Simulation summary

PBEsol+SOC run on PuBi [Fm-3m], (110) surface, 13.4 Å film (remark: not the ground state) finished: density of states within about 0.2 eV of the Fermi level = 3.844 states/eV per atom, largest spin moment on one atom = 4.978 μB, largest orbital moment on one atom, in size = 2.957 μB
r2SCAN+rVV10 run on CaMg6Y2 [P6/mmm] finished: density of states within about 0.2 eV of the Fermi level = 0.849 states/eV per atom
DFT-HSE06 run on YAlC [#63] finished: density of states within about 0.2 eV of the Fermi level = 0.097 states/eV per atom
DFT-HSE06 run on CrIr5 [#189], (10-10) slab, 12.2 Å film (remark: doubtful: the cells may be in different spin or electronic states, so their differences needn't come from the stated change) finished: density of states within about 0.2 eV of the Fermi level = 0.869 states/eV per atom
DFT-r2SCAN run on La4YIn5 [#123], (101) slab, 11.2 Å film finished: density of states within about 0.2 eV of the Fermi level = 0.909 states/eV per atom
DFT (LDA) run on Ir3Zn2Ga [#65], (010) slab, 19.1 Å film finished: density of states within about 0.2 eV of the Fermi level = 0.566 states/eV per atom
r2SCAN+SOC run on CaLa4N4 [#87], (101) slab, 8.9 Å film finished: density of states within about 0.2 eV of the Fermi level = 0.621 states/eV per atom
DFT-r2SCAN run on CdBiSb [#156], (11-20) slab, 8.5 Å film finished: density of states within about 0.2 eV of the Fermi level = 0.193 states/eV per atom
HISS run on Ti3Rh4Au [#166], (10-10) slab, 5.0 Å film finished: density of states within about 0.2 eV of the Fermi level = 0.440 states/eV per atom
vdW-DF3-opt2 run on YAu2 [#139] finished: density of states within about 0.2 eV of the Fermi level = 0.376 states/eV per atom, mean Fermi velocity = 6.371 10⁵ m/s
DFT-PBEsol run on TiRu3Al2 [#65], (010) slab, 6.3 Å film finished: density of states within about 0.2 eV of the Fermi level = 0.894 states/eV per atom
DFT-PBEsol run on VGe2 [#139], (100) slab, 6.5 Å film finished: density of states within about 0.2 eV of the Fermi level = 0.643 states/eV per atom
DFT (LDA) run on Au2Al [#141], (001) slab, 11.4 Å film finished: density of states within about 0.2 eV of the Fermi level = 0.304 states/eV per atom
DFT (LDA) run on Ta2NbC3 [#164] finished: density of states within about 0.2 eV of the Fermi level = 0.328 states/eV per atom
DFT-r2SCAN run on MnFeAs [#189], (10-10) slab, 21.4 Å film finished: density of states within about 0.2 eV of the Fermi level = 0.368 states/eV per atom, spin polarisation near the Fermi level = 33.60 %, largest spin moment on one atom = 3.754 μB
DFT-HSE06 run on Sc3Sb2S [#164], (11-20) slab, 5.9 Å film finished: density of states within about 0.2 eV of the Fermi level = 0.323 states/eV per atom